Sc4AsS3 [I4/mmm, #139], V_Sc[0] defect (next to 1 As and 5 S), 32-atom cell by r2SCAN -> DOS within ~0.4 eV of E_F 0.416 states/eV per atom
MgY2F8(0 0 1) slab [C2/m, #12], 4.3 Å film by HSE06 -> CBM depth below vacuum 1.60 eV